Computed values

At the PBEsol level, the neutral Ga vacancy (VGa) (site 3 of 3) in Mg6InGa5 [#12] (24-atom host supercell, chemical potentials taken from the elemental phases) shows a formation energy of 0.86 eV.

At the MACE-MPA-0 (machine-learned potential) level, a Fe atom occupying a Mo lattice site (FeMo) in W3MoS3Se5 [#6] (1 of 4 replaced) (remark: doubtful: it includes the strain energy of another functional's geometry) shows a ΔE_sub of 2.03 eV.

At the vdW-DF-cx level, LaPt2ZnSi [P4/nmm] shows a density of states within about 0.4 eV of the Fermi energy of 0.685 states/eV per atom.

According to LDA, a Mg atom occupying a Co lattice site (MgCo) in Heusler FeCo2Ge (25% Mg doping) has a density of states within about 0.4 eV of the Fermi energy of 1.079 states/eV per atom, a spin polarization P close to the Fermi level of -43.95 %, a total spin moment m_s of the cell of 6.002 μB and a largest on-site spin moment of 2.120 μB.

At the HSE06 level, a neutral interstitial H atom (H_i) in Au2AgCuIn2 [#115] (periodic cell with 24 atoms) shows a density of states within about 0.4 eV of the Fermi energy of 0.313 states/eV per atom.

According to optPBE-vdW, the (11-20) surface plane of YScAsTe [#160] (thickness t = 6.0 Å) (remark: doubtful: it includes the strain energy of another functional's geometry) has a specific surface energy of 1.12 J m⁻².

According to PET-OMAD-S (machine-learned potential), Sn substituting for Ti (site 1 of 2) in ZrTi2NbN4 [P4mm] (1 in 8) has a ΔE_sub of 5.97 eV.

At the PBEsol+DMFT level, NbPdAu7 [Imm2] shows a long-time d-shell moment in the paramagnet (maximum over sites) of 0.532 μB, an instantaneous d-shell moment (maximum over sites) of 1.860 μB and a ratio of the quasiparticle effective mass to the band mass of 1.157.

According to rev-vdW-DF2, W2V2S5Te3 [Pm] has a formation enthalpy of -0.66 eV/atom.

According to HSE06, a neutral native Pt interstitial (Pt_i) in Zr6PtGe2 [#157] (27-atom host supercell, chemical potentials taken from the elemental phases) (remark: doubtful: it includes the strain energy of another functional's geometry) has a formation energy of -0.81 eV.

According to BEEF-vdW, the (110) surface plane of ordered Ba0.25Sr0.75S [#123] (thickness t = 15.2 Å) has an ionization potential of 4.61 eV.

According to r2SCAN+SOC, the (010) surface plane of BeZnTe2 [#8] (thickness t = 4.1 Å) (remark: doubtful: it includes the strain energy of another functional's geometry) has a specific surface energy of 0.28 J m⁻².

According to SOGGA, TaNi5 [#10] has a density of states within about 0.4 eV of the Fermi energy of 0.889 states/eV per atom.

According to PBEsol, the (100) surface plane of Mg4AgCu [#97] (thickness t = 9.7 Å) (remark: doubtful) has a density of states within about 0.2 eV of the Fermi energy of 0.405 states/eV per atom.

At the r²SCAN level, TaNb2Mo3 [#38] shows a unit cell dimension a of 4.588 angstrom, a b of 3.213 angstrom, a lattice parameter c of 13.58 angstrom, a volumetric mass density of 10.86 g cm⁻³, a nearest-neighbor distance averaged over all atoms of 2.731 angstrom and a minimum atomic pair distance r_min of 2.696 angstrom.

At the vdW-DF2 level, the (001) surface of InAl8 [I4/mmm] (8.0 Å film) shows a vacuum work function of 4.04 eV.

According to PBEsol, ZnCdSn2O6 [#146] (remark: doubtful) has an orientationally averaged electronic relative permittivity ε_r,∞ of 5.120 and an isotropically averaged refractive index n(λ → ∞) of 2.263.

At the optB88-vdW level, the (11-20) surface plane of TlCdCrCl6 [#149] (thickness t = 13.0 Å) shows an electron affinity (EA) of 5.64 eV.

According to r2SCAN+SOC, YAu2Ga2 [I4/mmm] has a volume of 19.6 Å³/atom.

According to r2SCAN+SOC, the neutral Cu vacancy (VCu) in CsCuF3 [#140] (periodic cell with 30 atoms) has a density of states within about 0.4 eV of the Fermi energy of 0.299 states/eV per atom.

According to PBEsol, the (101) surface plane of NbAu4 [#139] (thickness t = 8.6 Å) has a specific surface energy of 1.58 J m⁻².

According to HSE06, LaPt3Au [Imm2] has a formation enthalpy of -0.60 eV/atom.

At the PET-OMAD-S (machine-learned potential) level, KAuTe2 [P4/mbm] (remark: without LO-TO splitting) shows a maximum zone-center phonon frequency (no LO-TO splitting) of 178 cm-1.

According to HSE12s, FrK2F3 [#164] has a bulk elastic modulus of 31 GPa.